Computed values

At the r2SCAN level, an ordered alloy with Sb on 1 of 16 Si sites in Si in Fd-3m (neutral Si15Sb cell of symmetry F-43m, in tension along [111], other stresses relaxed) shows a bond length d of the most stretched Si–Si pair at a tensile strain of 12.5% of 2.640 Å, a bond length d of the most stretched Si–Si pair at a tensile strain of 15% of 2.745 Å, a bond length d of the most stretched Si–Si pair at a tensile strain of 16.2% of 2.808 Å, a bond length d of the most stretched Si–Si pair at a tensile strain of 17.5% of 2.886 Å and a bond length d of the most stretched Si–Si pair at a tensile strain of 20% of 3.046 Å.